DFT results

r2SCAN+rVV10 gives the reaction SiH3Me → SiCH5* + H* (SiH3Me = methylsilane) on a-SiO2 in the dried state (surface concentration of free OH: 1.4/nm²) with Si sites that are strained and exposed (1.45 nm² supercell) (remark: this method missed its lab check on barriers; one patch of a glass that a learned potential made; the slab has a lower form) an activation barrier (from the adsorbed state) of 0.37 eV and a transition-state energy (relative to the separated reactants) of -0.04 eV.
r2SCAN+rVV10 gives the etch step (*Si)(*SiH)2SiH + HCl(g) → (*Si)(*SiH)SiHCl + *SiH2 (HCl breaking the Si-Si chain bond) on H-covered Si(110) with one adatom bound to each topmost Si (1.25 nm² surface cell) (remark: this method missed its lab check on barriers) an activation barrier (from the adsorbed state) of 1.79 eV, a transition-state energy (relative to the separated reactants) of 1.65 eV, a reverse barrier of 1.52 eV and an overall barrier (largest rise from any state to a later one) of 1.79 eV.